SiMe3Cl adsorbed on hydroxylated monoclinic HfO2(-111), with 2.3 terminal OH, 2.3 bridging OH and 2.3 H2O per nm², coverage 0.76 per nm², intact by r2SCAN+rVV10 → closest bonding distance of adsorbate Cl to surface Hf 3.06 Å, smallest H-acceptor separation among surface-donated O-H···Cl hydrogen bonds 2.56 Å, largest Δd(Si-Cl) on adsorption 0.042 Å, largest Δd(Si-C) on adsorption -0.012 Å